[HISS] H interstitial at SiO2/4H-SiC interfaces on the two polar faces, 4.6 Å into the 4H-SiC from interface 1, the Si face, (0001), of 4H-SiC against SiO2, bonded to 1 C + 1 Si at charge +1, bonded to 3 Si at charge -1 (remark: one site in one model; a metastable level in HSE06; the same calculation in HSE06 missed its lab check): thermodynamic transition level ε(+1/0) relative to the 4H-SiC valence band maximum = 2.67 eV